First-principles data

Task: estimate the r2SCAN result for PdAg6Au5 in No. 12.
Answer: EFG Vzz (Pd) 2.07 ×10²¹ V/m², η of the EFG at Pd 0.10, Pd NQCC (absolute value) 33.0 MHz and Pd NQR frequency ν_NQR (highest line) 9.87 MHz